Calculated properties

tetragonal Nb4HfN5(100) surface (I4/m, no. 87), film thickness 7.0 Å by hybrid DFT (HSE06) -> calculated band gap 0.00 eV
cubic IrNaK2H6(110) surface (Fm-3m, no. 225), film thickness 5.7 Å by hybrid DFT (HSE06) -> calculated band gap 3.20 eV
monoclinic RhFeS4 (P21/c, no. 14) by DFT-PBEsol -> density of states within about 0.4 eV of the Fermi level 0.615 states/eV per atom
tetragonal NiMn2Cr(110) surface (P4/mmm, no. 123), film thickness 6.1 Å by DFT (r2SCAN) (remark: doubtful) -> magnetic moment 1.07 μB/atom
cubic SnPdTi6 (Pm-3, no. 200) by hybrid DFT (HSE06) (remark: doubtful: the k-mesh, or the interpolation on it, may be too coarse) -> density of states within about 0.4 eV of the Fermi level 0.616 states/eV per atom
trigonal NbTa2Cr3C6 (P3m1, no. 156) by PBEsol+DMFT -> largest lasting moment of a d shell in the paramagnet 1.148 μB, largest instantaneous moment of a d shell 2.160 μB
orthorhombic GaPd4La (Cmmm, no. 65) by r2SCAN+D3(BJ)-ATM -> formation energy -0.84 eV/atom
ZnCrPO5 (P-1), neutral Li interstitial, 32-atom cell, from the pure elements by DFT-PBEsol -> formation energy -1.07 eV